compound & system & method & remark & ΔrG at 25 °C and gas partial pressures of 1 bar each [eV] & ΔrG at 400 °C and gas partial pressures of 1 bar each [eV] & ΔrG at 900 °C and gas partial pressures of 1 bar each [eV] \\
\hline
amorphous porous organosilicate (SiCOH) with a 2:3 molar ratio of methyl groups to silicon (Si27C18O45H54 structural model) & reaction Si-O + HCl → Si-Cl + H-O of one molecule with one Si-O bond, at one 1.61 Å bond picked as typical, with the attacked Si bonded to 4 O, and the leaving O to 2 Si at an angle of 149° to the bond & r²SCAN+rVV10 & this method missed its lab check on reaction energies; the glass is a bond-switching model & 1.15 & 1.72 & 2.44 \\